Simulation summary

According to DFT-r2SCAN, rhombohedral Pt-Au compound Pt2Au3 in R-3m (+1% biaxial strain in the (0001) plane) has a strain component in the direction normal to (0001) of -1.183 %.
According to DFT-r2SCAN, rhombohedral Li7TaO6 (lithium tantalum oxide) in R3 (-1.2% biaxial strain in the (0001) plane) has a strain component in the direction normal to (0001) of 0.833 %.
According to r2SCAN+D3(BJ), trigonal ZrPtSSe3 in P3m1 (+2.25% biaxial strain in the (0001) plane) has a strain component in the direction normal to (0001) of -1.951 %.
According to DFT-r2SCAN, rhombohedral Ca2LaTaO6 (calcium lanthanum tantalum oxide) in R-3 (+1.6% biaxial strain in the (0001) plane) has a strain component in the direction normal to (0001) of -1.098 %.
At the r2SCAN+rVV10 level, trigonal NbMo2Se2Te4 in P3m1 (-4.5% biaxial strain in the (0001) plane) shows a strain component in the direction normal to (0001) of 1.933 %.
According to DFT-r2SCAN, rhombohedral Cd4Zn3S5Te2 in R3m (+0.5% biaxial strain in the (0001) plane) has a strain component in the direction normal to (0001) of -0.353 %.
At the DFT-r2SCAN level, rhombohedral Rh-Cu compound Rh2Cu3 in R-3m (+1.5% biaxial strain in the (0001) plane) shows a strain component in the direction normal to (0001) of -1.145 %.
At the DFT-r2SCAN level, Zn2SSe in P3m1 (+1% biaxial strain in the (0001) plane) shows a strain component in the direction normal to (0001) of -0.538 %.
At the DFT-HSE06 level, rhombohedral Sc2YAl2N5 (scandium yttrium aluminum nitride) in R3m (-1.5% biaxial strain in the (0001) plane) shows a strain component in the direction normal to (0001) of 0.544 %.
According to DFT-r2SCAN, rhombohedral Ga2O3 (gallium oxide) in R3m (-1.5% biaxial strain in the (0001) plane) has a strain component in the direction normal to (0001) of 0.932 %.
According to DFT-r2SCAN, trigonal AcHgO6I in P312 (-3% biaxial strain in the (0001) plane) has a strain component in the direction normal to (0001) of 3.900 %.
At the r2SCAN+D3(BJ) level, trigonal ordered W0.5Mo0.5S1.75Se0.25 in P3m1 (+0.75% biaxial strain in the (0001) plane) shows a strain component in the direction normal to (0001) of -0.281 %.
According to DFT-HSE06, trigonal BaLuO6I in P312 (+2% biaxial strain in the (0001) plane) has a strain component in the direction normal to (0001) of -1.968 %.
According to DFT-r2SCAN, FeRh2In in R-3m (+2% biaxial strain in the (0001) plane) (remark: not the ground state) has a strain component in the direction normal to (0001) of -1.493 %.
At the DFT-r2SCAN level, trigonal ordered Mg0.125Zn0.875O in P3m1 (-3% biaxial strain in the (0001) plane) shows a strain component in the direction normal to (0001) of 2.940 %.
At the r2SCAN+D3(BJ) level, rhombohedral ordered InSbS1.5Se1.5 in R3m (-1% biaxial strain in the (0001) plane) shows a strain component in the direction normal to (0001) of 0.993 %.